formula & case & theory & a [Å] & thickness t measured between outermost atomic centres [Å] \\
\hline
SnO & atomically thin sheet & GGA-PBEsol & 3.781 & 2.356 \\